compound & symmetry & theory & ΔHf [eV atom⁻¹] \\
\hline
VMnCoGa & F-43m & r2SCAN & -0.19 \\
RaSr₇Ta₃₂O₈₈ & P312 & r2SCAN & -3.21 \\